First-principles data

[DFT-PBEsol] Ge₉C (112̄0) (R3m, no. 160), film thickness 3.9 Å: EA = 4.38 eV
[HISS] AsSBr (P2₁/m, no. 11), 2D slab, 3-layer: EA = 4.69 eV
[HISS] ZrCu₂S₃, neutral antisite copper on the sulfur sublattice (CuS) (next to 3 Cu and 1 Zr) in a sheet, cell size N_atoms = 36 (remark: doubtful): EA = 4.15 eV
[SCAN+rVV10] RbCrSe2 (R3m), (11-20) surface, 7.6 Å film: EA = 2.94 eV
[DFT-PBEsol] CuHfNS (R-3m), (11-20) surface, 9.0 Å film: EA = 4.19 eV
[PBEsol+U] Cr₂CaSrO₈ (100) (I4̄m2, no. 119), film thickness 3.7 Å: EA = 3.67 eV
[N12-SX] BeNaP (100) (P4/nmm, no. 129), film thickness 9.4 Å: EA = 1.95 eV
[DFT-r2SCAN] BaCuBi (P-6m2), (11-20) surface, 9.3 Å film: EA = 2.67 eV
[PBEsol+D3(BJ)] GaBiO4 (Cmmm), (010) surface, 10.1 Å film: EA = 7.40 eV
[DFT (LDA)] HfPt2S6 (R-3), sheet, 3 layers: EA = 4.97 eV
[HISS] NaH₃O₂ (Pbca, no. 61), 2D slab, 2-layer: EA = 0.76 eV
[DFT-HSE06] CsClF₆ (112̄0) (R3̄m, no. 166), film thickness 5.7 Å: EA = 4.12 eV
[SCAN+rVV10] YF₃ (0001) (P3̄c1, no. 165), film thickness 10.4 Å: EA = 1.19 eV
[DFT-PBEsol] SnMgSr (010) (Pnma, no. 62), film thickness 9.7 Å: EA = 2.48 eV
[HISS] Sn₄HfSSe₉, 2D slab (remark: doubtful): EA = 5.48 eV
[r²SCAN+rVV10] GaMnInF₆ (112̄0) (P312, no. 149), film thickness 8.1 Å: EA = 2.74 eV
[HSE12s] Cd₂PbSeTe₂ (010) (Cm, no. 8), film thickness 6.8 Å: EA = 3.57 eV
[DFT-HSE06] Ga₄BP₄Sb, (112̄0)-oriented film, roughly 8 angstroms thick, using the ordered phase's crystallographic axes, outermost phosphorus atoms replaced by arsenic: EA = 4.08 eV
[SCAN+rVV10] Cu₂MgSiSSe₃ (010) (Cm, no. 8), film thickness 11.9 Å: EA = 3.77 eV
[rVV10] HoSI (Pmmn, no. 59), 2D slab, layer number N = 1: EA = 6.14 eV
[DFT (LDA)] RhPoBr, 2D slab: EA = 4.26 eV
[MGGAC] UK₂O₄ (001) (I4/mmm, no. 139), film thickness 19.8 Å: EA = 2.19 eV
[DFT-HSE06] AlGa₂B₂As₅ (010) (Cm, no. 8), film thickness 7.4 Å: EA = 4.06 eV
[DFT-HSE06] MnK₂H₆ (110) (Fm3̄m, no. 225), film thickness 11.4 Å: EA = 2.25 eV
[vdW-DF-cx] KBr₂ (010) (C2/m, no. 12), film thickness 7.4 Å: EA = 3.62 eV
[SG4] Bi₂SnZn (110) (I4̄2d, no. 122), film thickness 4.6 Å: EA = 3.94 eV
[PBEsol+D3] GaInPSb (010) (Cm, no. 8), film thickness 10.6 Å: EA = 3.99 eV
[TM] ZrTiAs2Te2 (Imm2), (100) surface, 3.6 Å film: EA = 4.36 eV
[mTASK] BiLaO₂Se (010) (P2₁/m, no. 11), film thickness 8.1 Å: EA = 0.71 eV
[DFT-r2SCAN] BeMgSe₂ (112̄0) (P3m1, no. 156), film thickness 5.8 Å: EA = 2.80 eV
[HSEsol] SrGeF, (11-20) film, about 8 Å thick (on the ordered crystal's own axes), with Si for the outermost Ge: EA = 2.83 eV
[DFT-HSE06] Zn₂MnN₃ (110) (Cmc2₁, no. 36), film thickness 9.4 Å (remark: not the ground state; doubtful): EA = 4.07 eV